Computed values

We ran r²SCAN+rVV10 on LiGe2Te3 (C2/m) and found that its formation enthalpy is -0.30 eV/atom.
We ran r²SCAN+rVV10 on BaCu2As2 (I4/mmm) and found that its formation enthalpy is -0.63 eV/atom.